Calculated properties

crystal & space group & functional & remark & net magnetic moment [μB/atom] \\
\hline
vanadium dioxide(B) & #12 & HSE06 hybrid DFT & the magnetic order is undecided & 0.0 \\